{"formula": "Sc₄TeS₂ (001)", "sg": "Cmcm, No. 63", "xc": "PBEsol", "work function φ [eV]": 3.41}